Simulation summary

r²SCAN+D3(BJ) gives C26H8Cl2F14N2O4 (space group P-1, no. 2) (remark: doubtful: two programs disagree under rVV10) a lattice parameter b of 10.86 Å and a unit-cell parameter c of 11.32 Å.

HSE06+D3 predicts that YOBr (space group P4/nmm) has a mean atomic volume of 20.8 Å³/atom.